Simulation summary

HSE06 on r2SCAN geometries gives an O atom (bonded to 5 In; to 4 In without the defect; 2.58 Å from the defect) at interstitial H (charge -1; as H on metal; nearest metals In at 2.0 Å, In at 2.1 Å, In at 2.8 Å, In at 3.0 Å and Zn at 3.0 Å) in amorphous InZnO_x (In/Zn = 2/1) (remark: such values missed their lab check; a learned potential made the glass; usually not the lowest form at this charge; includes a lasting rearrangement of the glass) a C_Q(¹⁷O) of 1.06 MHz.

HSE gives the Co interstitial in zinc blende Si0.5Ge0.5 (an ordered alloy, charge +1, spin 1, about Td symmetry, nucleus: Ge with 4 Si at 2.40 to 2.44 Å and 1 Co at 2.81 Å, 2.81 Å from the atom with the most spin, mean of 6 alike) (remark: the isotropic part lacks core polarization) a ⁷³Ge Fermi contact hyperfine interaction of -4.38 MHz and a ⁷³Ge anisotropic hf coupling A_aniso (A∥ = A_iso + 2A_aniso) of 0.20 MHz.

r²SCAN gives Ca migration by the interstitial mechanism in zinc-blende AlAs (space group F-43m) (path: the lowest for long-range travel, charge +2) (remark: not checked against measurements) a lowest principal component of the activation elastic dipole tensor, transition state minus the orientation average of the ground state (positive if the crystal expands) of -6.1 eV, a middle principal value of the elastic dipole difference between the transition state and the orientational average of the ground state, positive for expansion of 8.0 eV and a max. principal value of the migration dipole tensor, transition state minus orientational average of the ground state (> 0 for expansion) of 8.0 eV.

dielectric-dependent range-separated hybrid r2SCAN predicts that Pt-substitutional Os in freestanding ML 1T-PtS2 has a most stable charge state for E_F at midgap of 0.00 e, a most positive stable charge state of 1 e and a stable charge state, min. of -1 e.

r²SCAN predicts that copper on the gallium site near the interface of a-Al2O3 on a-InGaZnO4 (0.5 Å into the amorphous InGaZnO4 from interface 2, at a site bonded to 5 O) (remark: one site in one model) has a U_eff = E(q+1) + E(q−1) − 2E(q) at q = -1 of 1.19 eV.

G0W0@ωB97X-D3(BJ)//ωB97X-D3(BJ) gives gaseous Re(O)Me (name: methyloxorhenium) (remark: not checked against measurements) an E_B of occupied level 13 (numbered from the HOMO, degenerate levels grouped) of 22.6 eV and an E_B of occupied level 14 (numbered from the HOMO, degenerate levels grouped) of 28.7 eV.

LC-ωPBE-D3(BJ)/SMD//B3LYP-D4 predicts that the aqueous cleavage of the Si-N bond of Si(SiH3)2(NH2)-NHSiH3 (a cluster model of silicon-rich nitride) by water (helped by H3PO4) (3 further explicit waters, etchant at 1 mol/L, associative path) (remark: this method missed its lab check) has a ΔG for forming the fourth intermediate, an adduct, from the isolated reactants at 25 °C of -17.1 kJ mol⁻¹, a relative free energy ΔG of the Si–O bond-breaking transition state TS5 at 25 °C (separated reactants taken as zero) of 6.4 kJ mol⁻¹, a ΔG(INT5, adduct) at 25 °C relative to separated reactants of -16.4 kJ mol⁻¹ and a G_rel of the product complex (25 °C, reference: infinitely separated reactants) of -30.8 kJ mol⁻¹.

HISS gives Ti on Al's site in wurtzite AlN (space group P63mc) (net spin 1 μB at charge 0 and 2 μB at charge -1) (remark: such values missed their lab check) an emission FWHM at 0 K for hole capture in charge state -1 of 0.64 eV.